1. Mn2AsPSe6, free-standing 2D crystal: DFT (PBEsol) net moment 0.8 μB per atom
2. RuAg3Co2 (P2/m, #10): DFT-LDA net moment 0.6 μB per atom
3. PdNi (Pm-3m): DFT (PBE) net moment 0.5 μB per atom
4. NiPdPtFe (Pmmm, #47), biaxially strained by -3.6% in the (010) plane: WC net moment 1.2 μB per atom
5. zinc-blende MnSe: DFT (PBEsol) (remark: not the ground state) net moment 2.4 μB per atom
6. Ni6FeMn (P4/mmm, #123), +1.6% strain along [001], no Poisson relaxation: DFT (PBE) net moment 1.3 μB per atom
7. Bi2RuFeO6 (C2/m), at 1.5 GPa: DFT (PBEsol) net moment 0.5 μB per atom
8. spinel VMg2O4, FM: revPBE net moment 0.1 μB per atom
9. Co3O4 (Fd-3m), -1.5% biaxial strain in the (111) plane: DFT (PBEsol) (remark: not the ground state) net moment 0.4 μB per atom
10. Al3CoWTi (Amm2, #38): r2SCAN meta-GGA net moment 0.2 μB per atom
11. Ga2MnO4 (Fd-3m, #227): HSE06 hybrid DFT net moment 0.0 μB per atom
12. GdRu3 (Pm-3m): DFT-LDA net moment 1.6 μB per atom